Simulation summary

formula & symmetry & case & functional & remark & result \\
\hline
Co₃RuB₅ & I4₁/amd & gap: HSE06, wavelength: 248, period: 100, width: 30, height: 150 & r2SCAN, with independent particles & - & real part of the film's complex refractive index at 248 nm 2.54; film k at 248 nm 1.82 \\
BaSbAs & Pm & - & HSE06 hybrid DFT & - & calculated band-gap energy 0.00 eV \\
Rh₂MoO₆ & P4₂/mnm & - & r2SCAN+U & - & ΔEf -1.43 eV/atom \\
TaVIr₂Ge₂ (213) surface & I-42d & - & r2SCAN meta-GGA & may be polar & surface energy σ 2.35 J m⁻² \\
Sr₆Ge₅N₂ & Pmmn & - & r2SCAN+rVV10 & - & ΔEf -0.81 eV/atom \\
WSbI & P6₃mc & - & G0W0 from r2SCAN (with r2SCAN's spin-orbit coupling added) & - & calculated lowest direct G₀W₀ quasiparticle gap including SOC 1.22 eV; calculated offset of the smallest direct gap above the band gap in G0W0 with SOC 0.41 eV \\
Ge₅Te₆Cl₈ & P-3 & - & r2SCAN+rVV10 & - & net spin moment 0.00 Bohr magnetons per atom \\
chalcopyrite zinc germanium arsenide & - & temperature: 300, mass of: Zn, mass: 24.3 & Boltzmann equation in the hybrid HSE06, with Zn's mass set to 24.3 & - & coherence fraction κC/κL at room temperature (HSE06 phonon BTE, one element's mass changed) 0.55 %; HSE06-BTE ratio of four-phonon to total scattering for heat-conducting modes at room temperature, with the mass of one atomic species altered 9.0 %; MFP above which phonons carry half of the heat at room temperature (HSE06 Boltzmann transport, mass of one element altered) 334.8 nm; lattice thermal conductivity along the a axis at room temperature from the Boltzmann transport equation using HSE06, with the mass of one element altered 29.15 W/m-K; lattice thermal conductivity along the b axis at room temperature from the Boltzmann transport equation in HSE06 with the atomic mass of one element changed 29.15 W/m-K; HSE06 phonon thermal conductivity in the c direction at room temperature from the Boltzmann transport equation with the mass of one atomic species changed 31.46 W/m-K \\
Lu₂Mo₂O₇ & I4₁/a & - & r2SCAN+U & - & theoretical density 8.18 g/cc; ΔE vs. competing phases 5 meV/atom \\
Al₃BS₆ & P6₃ & - & r2SCAN meta-GGA & - & bulk elastic modulus 33 GPa \\
K₇NaNb₈O₁₆F₁₆ & P1 & - & r2SCANh & - & cell volume per atom 15.2 A^3/atom \\
Ba₈PtTe₅ & R-3m & - & r2SCAN+rVV10 & - & ΔEf -1.61 eV/atom \\
Tb₂Fe₁₂As₇ & P-6 & - & r2SCAN meta-GGA & - & theoretical density 8.03 g/cc; ΔE vs. competing phases 94 meV/atom; density of states at the Fermi level 0.52 per eV per atom \\
PtGa₂GeS₄ & P1 & - & r2SCAN meta-GGA & - & cell volume per atom 19.3 A^3/atom \\
NaSn₃P₃ & Pmc2₁ & - & r2SCAN meta-GGA & - & ΔEf -0.21 eV/atom \\
PtAl₂V₂Te₇ & P-3m1 & - & r2SCAN+rVV10 & - & bulk elastic modulus 34 GPa \\
CaGa₂As₂ (10-14) surface & R-3m & - & r2SCAN+rVV10 & - & E_vac − E_VBM 3.45 eV \\
AgGeSbSe₃ & P2₁/c & - & r2SCAN meta-GGA & - & cell volume per atom 26.3 A^3/atom \\
Hf₃Si & P4₂/n & - & r2SCAN meta-GGA & - & ΔEf -0.55 eV/atom \\
Ca₃Ag₄I₁₀ & P-1 & - & r2SCAN meta-GGA & - & calculated min. direct gap 2.98 eV \\
Zn₂Sn₂AsP₃ (100) surface & C2 & - & r2SCAN meta-GGA & - & surface energy σ 0.81 J m⁻² \\
Hg₂SnSe₄ & P2₁2₁2₁ & - & r2SCAN+rVV10 & - & ΔEf -0.29 eV/atom \\
Ag₂SnTe₃ & Cmc2₁ & - & r2SCAN+rVV10 & - & net spin moment 0.00 Bohr magnetons per atom \\
ZnGeAsP & Cc & - & r2SCANh, of the electrons alone, at long wavelengths & - & optical anisotropy Δn 0.052; index of refraction 3.281 \\
RbGaP₂ & P2₁ & - & r2SCAN meta-GGA & - & modulus of rigidity (G) 20 GPa; Young's modulus E 50 GPa \\
RhCuAl₂ & Fm-3m & - & r2SCAN meta-GGA & - & modulus of rigidity (G) 61 GPa; Young's modulus E 163 GPa \\
Ba₃AlN₃ & P2₁/c & temperature: 900, bands: hse06, carriers: electrons, doping: 19 & strained cells' stresses (r2SCAN) & - & longitudinal modulus used as AMSET input 97 GPa \\
La₂Sn₂O₇ (lanthanum stannate) & Fd-3m & temperature: 300 & Boltzmann equation in PET-MAD, on a structure that the potential relaxed and DFT didn't & - & directionally averaged lattice contribution to the thermal conductivity at room temperature (MLFF + BTE) 6.20 W/m-K; largest principal value of the lattice thermal conductivity tensor at room temperature (machine learning interatomic potential, phonon BTE) 6.20 W/m-K; Boltzmann-transport lattice thermal conductivity κl along the poorest-conducting direction at room temperature from a machine-learned force field 6.20 W/m-K; κL anisotropy (max/min) at room temperature from the phonon BTE with an ML potential 1.00; MLIP-BTE average κ_lat at room temperature with no isotope scattering 6.22 W/m-K; avg. phonon linewidth/frequency (300 K, BTE, ML potential) 2.16 % \\
PbCoGeO₄ & P6₃ & - & r2SCAN+U & - & cell volume per atom 15.4 A^3/atom \\
GeAs₄Se₈ & F-43m & - & a photodiode's simulation (drift-diffusion, with HSE06's gap and carriers and r2SCAN+rVV10's spectrum) & - & photodetector bandwidth 15.14 GHz; bandwidth-efficiency product 9.11 GHz; saturation current density J_sat 11126.1 A/cm²; quantum efficiency η at λ = 850 nm 60 % \\
HgBe4Te2Se2 & P3m1 & - & r2SCAN meta-GGA & - & cell volume per atom 21.6 A^3/atom \\
In₃SbTe₃ & Cm & temperature: 600, bands: hse06, carriers: holes, doping: 19 & perturbation theory (r2SCAN) & - & ion-clamped dielectric constant passed to AMSET 10.2 \\